With r²SCAN, we obtain for Ru3Ni5 in Cmmm, #65 a volume of 11.7 Å³ per atom.